We ran PET-OMat-S (machine-learned potential) on a neutral Cr vacancy in YMnCrSi2 in I-4m2 (25-atom cell, from the pure elements) and found that its formation enthalpy is 1.41 eV.